Calculated properties

At the DFT-r2SCAN level, orthorhombic Hf1 Mo2 O8 V1 [C222] (remark: not the ground state) shows a formation enthalpy of -2.57 eV per atom.
According to PET-OMat-S (machine-learned potential), Na2SnCl4 [Cmmm] has a formation enthalpy of -1.62 eV per atom.
At the PET-OMat-S (machine-learned potential) level, orthorhombic Cd3 Hg1 Te4 [Pmm2] shows a formation enthalpy of -0.38 eV per atom.
At the DFT (LDA) level, Ti4SnSe10 [P-3m1] (remark: doubtful: it includes the strain energy of another functional's geometry) shows a formation enthalpy of -0.99 eV per atom.